{"formula": "HfW3Ge2Si6", "sg": "Cm", "xc": "PBEsol", "energy of formation [eV per atom]": -0.34}
{"formula": "TiAl (titanium aluminide)", "sg": "P-6m2", "xc": "PET-OMat-S (machine-learned potential)", "energy of formation [eV per atom]": -0.26, "expt.": "TiAl (P4/mmm): formation enthalpy = -17.4 kcal/mol, or -0.377 eV/atom (298 K)"}
{"formula": "TiCr2NbO8", "sg": "Cmmm", "xc": "optB88-vdW", "remark": "doubtful: it includes the strain energy of another functional's geometry", "energy of formation [eV per atom]": -2.86}
{"formula": "wurtzite mercury sulfide", "xc": "PET-OMAD-S (machine-learned potential)", "remark": "doubtful: it includes the strain energy of another functional's geometry", "energy of formation [eV per atom]": -0.18, "expt.": "HgS (phase not stated): formation enthalpy = -58.2 kJ/mol (298 K)"}
{"formula": "Ba2PbTiO6", "sg": "Fm-3m", "xc": "MACE-MPA-0 (machine-learned potential)", "energy of formation [eV per atom]": -2.52}
{"formula": "ordered Fe2Sb0.5P0.5", "sg": "P4mm", "xc": "revPBE", "remark": "doubtful: it includes the strain energy of another functional's geometry", "energy of formation [eV per atom]": 0.05}
{"formula": "NbCu2", "sg": "P6422", "xc": "PBE", "energy of formation [eV per atom]": 0.21}
{"formula": "ScInGa2O6", "sg": "Cm", "xc": "MACE-MPA-0 (machine-learned potential)", "energy of formation [eV per atom]": -2.27}